Calculated properties

CaAlTaO5 (space group C2/c), Tb atom occupying a Ca lattice site (Tb_Ca) by r2SCAN with HSE06 band edges (remark: further charges may be stable) → N_unpaired (excluding 4f, q = +1) 0.00, N_unpaired (excluding 4f, q = 0) 1
AlN, C migration by the interstitial mechanism, wurtzite, charge -2 by RPA+ on r2SCAN's orbitals (remark: In r2SCAN a form with the displaced host atom further from the guest, or the host further rearranged, lies up to 0.1 eV below the lowest compact form; this method missed its lab check) → barrier to long-range migration in 3D 1.72 eV